r2SCAN run on InZn2PN4 [Pmn21] finished: isochoric specific heat capacity (298 K) = 0.413 J g⁻¹ K⁻¹
r2SCAN run on CaBiB2O6 [R-3] finished: average Ca vibrational frequency ωav = 214 1/cm, average Bi vibrational frequency ωav = 116 1/cm, average B vibrational frequency ωav = 862 1/cm, average O vibrational frequency ωav = 449 1/cm
HSE06 run on V2Co2BaO8 [R-3] finished: optical dielectric constant = 4.08, refractive index (RI) = 2.02, birefringence magnitude = 0.068, optical reflectivity at photon energies below Eg = 0.114, electronic part of the polarisability (αel) = 20.2 Å³ per formula unit
r2SCAN run on K3Tl3SnO8 [R-3m], at 300 K finished: lattice contribution to the thermal conductivity = 3.2 W/mK, lattice contribution to thermal conductivity in the isotopically pure limit = 3.2 W/mK, phonon thermal conductivity for a grain size of 100 nm = 2.4 W/mK, phonon thermal diffusivity = 1.5 mm²/s, volumetric specific heat at constant volume = 2.18 MJ/(m³ K), heat-capacity-weighted anharmonic phonon linewidth as a percentage of frequency = 3.7